Task: estimate the HSE06 on r2SCAN geometries result for an In atom (bonded to 5 O; 2.58 Å from the defect) at interstitial H (charge -1; as a hydroxyl; nearest metals Ga at 2.5 Å, In at 2.6 Å, In at 2.8 Å, In at 2.8 Å and In at 3.1 Å) in a-InGaZnO4 (low density, 5.24 g/cc) (remark: such values missed their lab check, which had only other elements; a learned potential made the glass; metals trap two of the electrons, and in HSE06 such forms are almost never as stable as charge +1).
Answer: ¹¹⁵In quadrupolar coupling constant C_Q 135 MHz